Computed values

Compound & Symmetry & Functional & 400–700 nm absorption cross section per volume of a sphere in water in the small-particle limit [μm²/μm³] & 700–1350 nm absorption cross section per volume of a sphere in water in the small-particle limit [μm²/μm³] \\
\hline
cubic PdSb$_{2}$ (palladium diantimonide) & Pa$\bar{3}$ & r2SCAN & 9.4 & 2.7 \\
monoclinic Rh$_{4}$IrPt$_{3}$ & C2/m & r2SCAN & 7.3 & 1.5 \\
hexagonal Y$_{3}$IrAu$_{2}$In$_{3}$ & P$\bar{6}$2m & r2SCAN & 16 & 7.5 \\
orthorhombic ThHf$_{2}$N$_{4}$ & Cmcm & r2SCAN & 3.8 & 1.3 \\
orthorhombic Pd$_{4}$Zn$_{8}$In & Pmm2 & r2SCAN & 20 & 3.7 \\
tetragonal TiRh$_{4}$Zn$_{2}$Ge & P4/mmm & r2SCAN & 8.9 & 4.4 \\
monoclinic Sc$_{6}$GeSi$_{2}$S$_{3}$ & C2/m & r2SCAN & 19 & 6.6 \\
tetragonal PdAg$_{2}$ & I4/mmm & r2SCAN & 25 & 5.9 \\
tetragonal Pd$_{7}$CuP$_{2}$ & I4/mmm & r2SCAN & 18 & 5.9 \\
trigonal AgZn$_{4}$Al$_{7}$ & P$\bar{3}$m1 & r2SCAN & 4.5 & 1.1 \\
tetragonal YRu$_{2}$RhC & P4/mmm & r2SCAN & 11 & 5.6 \\
cubic HfFe$_{4}$Ga & F$\bar{4}$3m & r2SCAN & 14 & 4.8 \\
tetragonal La$_{4}$SnBi$_{2}$Te & I$\bar{4}$m2 & r²SCAN+rVV10 & 13 & 6.4 \\
tetragonal Ni$_{7}$AlAs$_{2}$Te$_{2}$ & I4/mmm & r2SCAN & 20 & 3.0 \\
tetragonal Y$_{2}$Ni$_{4}$ZnSi$_{3}$ & P$\bar{4}$m2 & r2SCAN & 23 & 7.1 \\
tetragonal BiIn$_{3}$Te$_{2}$ & I4/mmm & r²SCAN+rVV10 & 14 & 6.4 \\
YSc2MgZn4 & R-3m & r2SCAN & 17 & 7.3 \\
VMo5Si2 & P-4m2 & r2SCAN & 8.5 & 3.5 \\
hexagonal ZrCuAuAl & P$\bar{6}$m2 & r2SCAN & 12 & 4.7 \\
tetragonal YNi$_{2}$Sn$_{2}$ & P4/nmm & r2SCAN & 19 & 7.9 \\
WC-type chromium monocarbide & - & r2SCAN & 8.4 & 2.6 \\
Ba2PdPt3Bi4 & P-4m2 & r²SCAN+rVV10 & 21 & 7.9 \\
monoclinic Na$_{2}$ZrSnSe$_{4}$ & P2/m & r²SCAN+rVV10 & 10 & 2.0 \\
hexagonal YPt$_{2}$Al$_{3}$ & P6/mmm & r2SCAN & 25 & 4.6 \\